Calculated properties

When LaOsAl$_{4}$ (Pmma, #51) ((010)-plane biaxial strain: -1.2%) is calculated with DFT (r2SCAN), the longest distance from Os to its first shell of neighbours is 2.673 Å and the strain normal to the (010) plane is 0.744 %.